DFT results

Crystal; Symmetry; Functional; Remark; Result
cubic K2Se(111) on top of rhombohedral Al2O3(0001); -; r2SCAN+rVV10 with HSE06 band edges; -; "valence offset (film less substrate) 1.60 eV; conduction offset (film less substrate) -3.63 eV"
tetragonal InGaP2(100) [zincblende (110)] on a tetragonal Ba2ZrO4(001) substrate; -; r2SCAN+rVV10; -; "work of separation 0.590 J/m²; shortest distance across 1.84 Å; interface dipole 2.61 eV"
monoclinic Ta2Te3(20-1) contact on tetragonal AlInAs2(100) [zincblende (110)]; -; r2SCAN+rVV10 with HSE06 band edges; this method failed a lab check: a barrier's change between two metals on one substrate; "electron barrier 0.955 eV; hole barrier 0.443 eV"
monoclinic NiTeO4; #14; r2SCANh; -; "computed least direct gap 2.34 eV; density 6.38 g/cm³; energy above competing phases -56 meV/atom"
orthorhombic SrZrO3(010) on top of cubic KMgF3(100); -; r2SCAN+rVV10 with HSE06 band edges; -; "valence offset (film less substrate) 3.57 eV; conduction offset (film less substrate) -0.922 eV"
Imma MgB7(011) on F-43m GaSb(110); -; r2SCAN+rVV10; -; "work of separation 1.70 J/m²; shortest distance across 2.03 Å; interface dipole 0.553 eV"
body-centered cubic Na(100) on a body-centered cubic Mo(100) substrate; -; r2SCAN+rVV10; -; "work of separation 1.25 J/m²; shortest distance across 3.13 Å; contact potential -1.36 eV"
body-centered cubic Nb(110) on a hexagonal BeO(10-10) substrate, fit 2; -; r2SCAN+rVV10; this method failed a lab check: work of separation; work of separation 1.27 J/m²